A surface Al atom (bonded to 6 Ru and 3 Al, and to O of the adsorbate; 0.1 Å above the adsorbate-free surface's top heavy atom) beside reacted Si(OEt)4 (split into C6H15O3Si (on Al and Ru) and C2H5O (on Al and Ru)) on pristine RuAl (110) facet (surface coverage 1.00 nm⁻²) was studied in PBEsol ΔSCF on r2SCAN+rVV10 geometries (remark: its lab check passed, but had no case like this; other products may be lower), where its XPS chemical shift of Al 2p3/2 from the substrate component equals 0.54 eV.

A surface Al atom (bonded to 3 O, and to O of the adsorbate; 0.5 Å above the adsorbate-free surface's top heavy atom) beside reacted EtCOOH (split into C3H5O2 (on Al) and H (on O)) on clean α-Al2O3(0001) (surface coverage 0.73 nm⁻²) was studied in PBEsol ΔSCF on r2SCAN+rVV10 geometries (remark: other products may be lower), where its XPS chemical shift of Al 2p3/2 from the substrate component equals 0.17 eV.

Within r2SCAN ΔSCF on r2SCAN+rVV10 geometries, a surface Al atom (bonded to 3 N, and to O of the adsorbate; level with the adsorbate-free surface's top heavy atom) beside intact adsorbed CO2 on pristine AlN (10-10) facet (surface coverage 1.08 nm⁻²) (remark: its lab check passed, but had no case like this) is found to have a XPS chemical shift of Al 2p3/2 from the substrate component of 1.61 eV, an initial-state term of ΔEB(Al 2p3/2) relative to the substrate line of 1.37 eV and an Al 2p3/2 core-level shift from the substrate line (final-state part only) of 0.24 eV.

Within PBEsol ΔSCF on r2SCAN+rVV10 geometries, an Al atom (in C9H23Al2O2; bonded to 2 O and C, and to O of the surface) of the adsorbed product of the step O-SiMe3* + [AlMe2(OiPr)]2 → O-Al2Me3(OiPr)2* + SiMe4 (earlier: SiMe3(NMe2) binds at O-H and loses NMe2 as HNMe2) on hydroxylated α-cristobalite SiO2(101) (single silanols, 4.9 OH/nm²) (surface coverage 0.61 nm⁻²) (remark: not checked against measurements; the product may have lower forms) is found to have a core-level Al 2p3/2 binding-energy shift (relative to Al bonded to 2 O and 2 C in gaseous [AlMe2(OiPr)]2) of 0.61 eV.

Within r2SCAN ΔSCF on r2SCAN+rVV10 geometries, an Al atom (bonded to C and 2 Cl, and to Si of the surface) of intact adsorbed AlMeCl2 on clean Si(100)-p(2×2) with buckled dimers (surface coverage 0.85 nm⁻²) (remark: not checked against measurements; at best metastable, as a reacted form is lower) is found to have a core-level Al 2p3/2 binding-energy shift (relative to Al bonded to C and 2 Cl in gaseous AlMeCl2) of -2.15 eV, an initial-state part of the Al 2p3/2 shift (relative to Al bonded to C and 2 Cl in gaseous AlMeCl2) of 0.25 eV and a final-state (screening) part of the Al 2p3/2 shift (relative to Al bonded to C and 2 Cl in gaseous AlMeCl2) of -2.40 eV.

Within r2SCAN ΔSCF on r2SCAN+rVV10 geometries, a surface Al atom (bonded to 6 Ni and 3 Al, and to C of the adsorbate; 0.1 Å below the adsorbate-free surface's top heavy atom) beside reacted hexafluorobutadiene (split into 2 × F (on Al) and C4F4 (on Al and Ni)) on pristine NiAl (110) facet (surface coverage 1.08 nm⁻²) (remark: its lab check passed, but had no case like this; other products may be lower) is found to have a XPS chemical shift of Al 2p3/2 from the substrate component of 0.26 eV, an initial-state term of ΔEB(Al 2p3/2) relative to the substrate line of 0.40 eV and an Al 2p3/2 core-level shift from the substrate line (final-state part only) of -0.14 eV.